Calculated properties

CoZnTe2 (P3m1, trigonal) | PBE | magnetic moment: 0.51 μB/atom
Cr3MnSe4 (P2/m, monoclinic), uniaxial [100] strain of +2.4% | PBEsol | magnetic moment: 0.10 μB/atom
VPBr, 2D sheet | HSE06 (remark: doubtful: the run may have ended in a false, metastable or unconverged electronic or spin state) | magnetic moment: 0.33 μB/atom
FeF2 (P42/mnm, tetragonal), uniaxial [110] strain of -2% | LDA (remark: not the ground state) | magnetic moment: 1.33 μB/atom [expt.: FeF2 (amorphous): saturation moment per atom 1.3 μB (film, approximate; saturated at high field, below 21 K, magnetization)]
RbK2Mn2O4 (Cmcm) | PBE+U | magnetic moment: 0.78 μB/atom
Mn2SeSO8 (Amm2, orthorhombic), ferromagnetic (100) planes stacked antiferromagnetically | PBEsol | magnetic moment: 0.00 μB/atom
gamma′-Ni3Al | RPBE | magnetic moment: 0.19 μB/atom [expt.: saturation moment per atom 0.0563 μB (magnetization measurement)]
CaMn2As2 (P-3m1, trigonal), -2% (0001) biaxial strain | PBEsol | magnetic moment: 0.00 μB/atom
LaPrZn6Si4 (P6/mmm), -2.4% biaxial strain in the (0001) plane | PBEsol | magnetic moment: 0.20 μB/atom
Li5Mn2Ni5O12 (C2, monoclinic) | PBE+U | magnetic moment: 0.62 μB/atom
Li2FeSiO4 (Amm2, orthorhombic) | MS2 | magnetic moment: 0.00 μB/atom
Mg2FeV2O8 (Cmce) | r2SCAN | magnetic moment: 0.31 μB/atom
Co2NiCu (R3m, rhombohedral) | LDA | magnetic moment: 0.91 μB/atom
AuNi2 (I4/mmm, tetragonal), ferromagnetic (100) planes stacked antiferromagnetically | LAK | magnetic moment: 0.00 μB/atom
hcp Co | PBEsol | magnetic moment: 1.58 μB/atom [expt.: saturation moment per atom 1.7 μB (hcp)]
Sr2AsVO6 (P4/mmm) | PBEsol | magnetic moment: 0.09 μB/atom
SrTi2HfO6 (R32, rhombohedral) | HSE06 | magnetic moment: 0.20 μB/atom
Fe3CoPdNi7 (Pmm2, orthorhombic), -0.75% (001) biaxial strain | PBEsol | magnetic moment: 1.25 μB/atom
Sr2ZrRuO6 (C2/m, monoclinic) | RPBE | magnetic moment: 0.20 μB/atom
tetragonal Mn2Sb, uniaxial [001] strain of -1.5% | PBEsol | magnetic moment: 0.00 μB/atom [expt.: unstrained Mn2Sb (Cu2Sb (C38) type, P4/nmm): saturation moment per atom 0.624 μB (extrapolated to 0 K, magnetization)]
MnCoGe (P63/mmc, hexagonal) | PBE | magnetic moment: 0.92 μB/atom [expt.: saturation moment per atom 0.9 μB (Ni2In type)]
Co11Pd3 (P3m1), -1.2% biaxial strain in the (0001) plane | PBEsol | magnetic moment: 1.40 μB/atom
VFeSi (Pnma, orthorhombic) | PBE | magnetic moment: 0.11 μB/atom
CrFeCuIn (P4mm, tetragonal), at 2 GPa | PBE (remark: not the ground state) | magnetic moment: 1.30 μB/atom
Ti2VSnSe8 (P-3m1, trigonal) | LDA (VWN) | magnetic moment: 0.09 μB/atom
Mn2HfTiO6 (R3, rhombohedral), +1% (0001) biaxial strain | PBEsol | magnetic moment: 0.00 μB/atom
Co3Pd (C2/m, monoclinic) | PBEsol | magnetic moment: 1.36 μB/atom
CrCo3Tl2Se4 (P-4m2, tetragonal) | r2SCAN | magnetic moment: 0.84 μB/atom
Fe3Ni3AlSb (Amm2, orthorhombic) | r2SCAN | magnetic moment: 1.02 μB/atom
MnCl2 (R-3m, rhombohedral), using the CoCl2 cell parameters | HSE06 | magnetic moment: 1.67 μB/atom
Cs2ReCl6 (Fm-3m, cubic) | PBEsol | magnetic moment: 0.33 μB/atom
SrV2F8 (C2/m, monoclinic) | r2SCAN | magnetic moment: 0.36 μB/atom